Calculated properties

Ir$_2$TaMg (P4/mmm) by PBEsol -> DOS near E$_F$ (about ±0.2 eV) 0.567 states/eV per atom, Fermi velocity averaged over the Fermi surface 5.811 10⁵ m/s